Calculated properties

Na2YTl in Fm-3m | r2SCAN | volume: 25.9 Å³ per atom